Calculated properties

When the reaction SiIOCH(CH3)2* → SiOCH(CH3)2* + I* on Si-terminated C49-TiSi2(021) (axes a < c < b) is calculated with rev-vdW-DF2 (remark: this method missed its lab check; the surface itself rearranges; no saddle, as the path falls straight to the products), the energy of the proposed path's top above the adsorbed reactant is 0.01 eV. When the reaction SiHCl3* → SiCl3* + H* on Ni/Si-terminated NiSi(111) precovered with 7.8 Ni per nm² (1.16 nm² cell) is calculated with RPBE//rev-vdW-DF2 (remark: an adsorbed state may be short-lived; it may split as it lands; no saddle, as the path falls straight to the products), the energy of the proposed path's top above the adsorbed reactant is 0.16 eV. We ran r2SCAN+rVV10//rev-vdW-DF2 on splitting of chemisorbed SiH3I into adsorbed SiH2I and a hydrogen adatom on Si-terminated Mo5Si3(110) (remark: the same calculation in rev-vdW-DF2 missed its lab check; it probably has a faster way to split; no saddle, as the path falls straight to the products) and found that its energy of the proposed path's top above the adsorbed reactant is 0.20 eV and its energy of the proposed path's top relative to the gas-phase reactant is -1.34 eV. We ran rev-vdW-DF2 on the reaction Al(C2H5)Cl2* → AlCl2* + C2H5* on Al-terminated D023-ZrAl3(110) (remark: this method missed its lab check; no saddle was found on the path) and found that its energy of the proposed path's top above the adsorbed reactant is 0.34 eV and its energy of the proposed path's top relative to the gas-phase reactant is -1.67 eV. We ran r2SCAN+rVV10//rev-vdW-DF2 on the reaction Al(CH3CH(CH2)CH3)2(iPr-amd)* → Al(CH3CH(CH2)CH3)2* + iPr-amd* on Al/Cu-terminated η2-CuAl(001) (axes b < c < a) (iPr-amd: N,N'-diisopropylacetamidinate) (remark: the same calculation in rev-vdW-DF2 missed its lab check; no saddle, as the path falls straight to the products; the top lies below the separated reactants or products) and found that its energy of the proposed path's top above the adsorbed reactant is -0.09 eV and its energy of the proposed path's top relative to the gas-phase reactant is -1.53 eV. We ran r2SCAN+rVV10//rev-vdW-DF2 on the dissociation of adsorbed RhCl(PF3)2 into adsorbed Rh(PF3)2 and Cl on C2H5-precovered Rh(111) (5.1 C2H5 per nm²) (A = 1.57 nm²) (remark: the same calculation in rev-vdW-DF2 missed its lab check on clean surfaces' barriers; the barrier may be too high, as the path starts above the reactants' lowest state; no saddle was found on the path; the slab's lower magnetic state isn't used) and found that its energy of the proposed path's top above the adsorbed reactant is 0.28 eV, its energy of the proposed path's top relative to the gas-phase reactant is -1.96 eV and its energy of the proposed path's top less that on the clean surface, both relative to the gas is 1.71 eV. We ran RPBE//rev-vdW-DF2 on the reaction SiHOC(CH3)(CHC(CH3)(O))* → SiOC(CH3)(CHC(CH3)(O))* + H* on Ir(100) (remark: the barrier may be far too high, as the top wasn't joined to the reactant; no saddle, as the path falls straight to the products) and found that its energy of the proposed path's top above the adsorbed reactant is 0.45 eV. When the reaction Si2H6* → 2 SiH3* on Si-terminated TaSi2(10-12) precovered with 6.5 I per nm² (1.53 nm² cell) is calculated with optB88-vdW//rev-vdW-DF2 (remark: the same calculation in rev-vdW-DF2 missed its lab check on clean surfaces' barriers; the surface itself rearranges; an adsorbed state may be short-lived; the layer rearranges into a higher form than its reference, and a lower one may exist; the search may have missed a lower arrangement of the layer; no saddle, and the path may rise further), the energy of the proposed path's top above the adsorbed reactant is 1.87 eV. We ran optB88-vdW//rev-vdW-DF2 on the reaction Mo(C6H6)2* → Mo(cyclo[CCHCHCHCHCH])(C6H6)* + H* on Si-terminated tetragonal MoSi2(112) (remark: the same calculation in rev-vdW-DF2 missed its lab check; the barrier may be too low, as DFT didn't follow the whole path; the barrier may be far too high, as the top wasn't joined to the reactant; no saddle, as the path falls straight to the products) and found that its energy of the proposed path's top above the adsorbed reactant is 0.62 eV and its energy of the proposed path's top relative to the gas-phase reactant is -0.53 eV. When the reaction Al(iPr-amd)(CH3)2* → Al(iPr-amd)(CH3)* + CH3* on Al/Cu-terminated θ-CuAl2(101) (iPr-amd: N,N'-diisopropylacetamidinate) is calculated with r2SCAN+rVV10//rev-vdW-DF2 (remark: the same calculation in rev-vdW-DF2 missed its lab check; an earlier saddle may be higher; no saddle was found on the path), the energy of the proposed path's top above the adsorbed reactant is 0.17 eV and the energy of the proposed path's top relative to the gas-phase reactant is -0.98 eV. We ran rev-vdW-DF2 on the surface reaction SiH2Cl2* → SiHCl2* + H* on CsCl-type RuSi (110), Ru/Si-terminated, carrying 12.3 O per nm² beforehand (A = 0.97 nm²) (remark: this method missed its lab check on clean surfaces' barriers; the surface itself rearranges; it may split as it lands; the layer has a lower arrangement that the search missed; the search may have missed a lower arrangement of the layer; may include a further rebuilding of the surface; no saddle, and the path may rise further) and found that its energy of the proposed path's top above the adsorbed reactant is 0.47 eV. We ran rev-vdW-DF2 on the surface step Al(CH3CH(CH2)CH3)2(EtCp)(a) → Al(CH3CH(CH2)CH3)2(a) + EtCp(a) on Al/Ir-terminated IrAl (110) (remark: this method missed its lab check; an adsorbate's ring lies on the surface, and has nearly left its metal; no saddle was found on the path) and found that its energy of the proposed path's top above the adsorbed reactant is 0.53 eV. When the dissociation of adsorbed SiI4 into adsorbed SiI3 and I on the Si/Ti-terminated Ti5Si3(0001) surface is calculated with rev-vdW-DF2 (remark: this method missed its lab check; the program warned about an electronic state; an earlier saddle may be higher; it probably has a faster way to split; no saddle, and the path may rise further), the energy of the proposed path's top above the adsorbed reactant is 0.00 eV and the energy of the proposed path's top relative to the gas-phase reactant is -2.30 eV. We ran optB88-vdW//rev-vdW-DF2 on AlH(CH3)2* dissociation to AlH(CH3)* + CH3* on Rh-precovered RhAl(110) (Al/Rh termination, 15.8 Rh adatoms nm⁻²) (A = 1.01 nm²) (remark: the same calculation in rev-vdW-DF2 missed its lab check on clean surfaces' barriers; a bond is so stretched that an adsorbate may be little more than its pieces; a pose with a barely broken bond is lower; an adsorbed state may be short-lived; it may split as it lands; the barrier may be far too high, as the top wasn't joined to the reactant; no saddle, as the path falls straight to the products) and found that its energy of the proposed path's top above the adsorbed reactant is 0.29 eV.